Calculated properties

compound, system, method, remark, "O 1s binding energy shift in the initial-state approximation, relative to the O mean in the pristine film [eV]", initial-state oxygen 1s core-electron binding energy minus that of the same atom without the defect [eV]
amorphous InGaZnO4 of low density (5.53 g/cm³), "O atom (bonded to 1 In, 1 Ga and 1 Zn; 3.66 Å from the defect) at an O vacancy (charge 0; the missing O was bonded to 1 Ga and 2 Zn; nearest metals Ga at 1.4 Å, Zn at 1.8 Å, Ga at 2.9 Å, Zn at 3.1 Å and Ga at 3.8 Å)", DFT (r2SCAN), not checked against measurements; a learned potential made the glass; with the core hole its sign may differ, -0.35, 0.19